Computed values

At the LDA level, a neutral Fe vacancy defect (VFe) in hexagonal UFe3B2 (P6/mmm) (36-atom supercell, referenced to the pure elements) (remark: doubtful: it includes the strain energy of another functional's geometry) shows a formation energy of 2.50 eV. At the r2SCAN+D3(BJ)-ATM level, a neutral In-on-Al antisite (InAl) (site 1 of 4) in monoclinic InAl2Sb3 (Pm) (48-atom supercell, referenced to the pure elements) (remark: doubtful: it includes the strain energy of another functional's geometry) shows a formation energy of 0.06 eV. According to HSE06, a neutral O vacancy (next to 4 Sc) in CaMgSc4O8 (R3m) (28-atom cell, from the pure elements) has a formation energy of 6.84 eV. At the MACE-MPA-0 (machine-learned potential) level, a neutral H interstitial in Ba2YbBiO6 (R-3) (30-atom cell, from the pure elements) shows a formation energy of -1.99 eV.